ωB97M(2)//PBE0-D3(BJ) gives the gas-phase reaction TiCl3(NHMe) → TiHCl3 + HN=CH2 (remark: not checked against measurements) a reaction enthalpy at 298 K of 242.5 kJ mol⁻¹.

ωB97M-V//PBE0-D3(BJ) predicts that the gas-phase reaction AsH2(OMe) → AsH3 + HCHO (remark: not checked against measurements) has a reaction enthalpy at 298 K of 64.0 kJ mol⁻¹, a reaction Gibbs free energy at 298 K and 1 bar of 21 kJ mol⁻¹, a reaction Gibbs free energy at 500 K and 1 bar of -9 kJ mol⁻¹ and a reaction Gibbs free energy at 700 K and 1 bar of -38 kJ mol⁻¹.

PBE0-D3(BJ) predicts that the gas-phase reaction GaEt → GaH + C2H4 (remark: not checked against measurements) has a reaction enthalpy at 298 K of 129.3 kJ mol⁻¹ and a reaction entropy at 298 K and 1 bar of 120 J/(mol K).

RPBE//PBE0-D3(BJ) gives the gas-phase reaction BHF2 → BF2 + H (remark: not checked against measurements) a reaction enthalpy at 298 K of 421.1 kJ mol⁻¹.

ωB97M-V//PBE0-D3(BJ) gives the gas-phase reaction CH2CHNCH2 → CH2CNCH2 + H (remark: not checked against measurements) a reaction enthalpy at 298 K of 398.0 kJ mol⁻¹.

r2SCAN-D4//PBE0-D3(BJ) gives the gas-phase reaction Cu(dmap)2 → Cu(dmap) + dmap (dmap: 1-dimethylamino-2-propoxide) (remark: not checked against measurements) a reaction enthalpy at 298 K of 362.9 kJ mol⁻¹.

r2SCAN-D4//ωB97X-D3(BJ) gives the gas-phase abstraction Ir(MeCp)(chd) + NH2 → Ir(cyclo[CH2CHCHCHCHCH])(MeCp) + NH3 (chd: 1,3-cyclohexadiene) (remark: the same calculation in ωB97M-V missed its lab check on transition metals' reaction enthalpies) an enthalpy of reaction at 298 K of -77.7 kJ mol⁻¹.

ωB97M(2)//PBE0-D3(BJ) gives the gas-phase reaction SiH3(NHtBu) → SiH3(NH2) + Me2C=CH2 (remark: not checked against measurements) a reaction enthalpy at 298 K of 65.4 kJ mol⁻¹.